Computed values

According to r2SCAN meta-GGA, FeLi₂F₆ (P4₂/mnm, tetragonal) has a maximum magnetic moment on an individual atom of 3.16 μB, a magnetisation μ_0M of 0.00 T and an energy of the lowest non-ferromagnetic order relative to the ferromagnetic state of -3 meV per magnetic atom.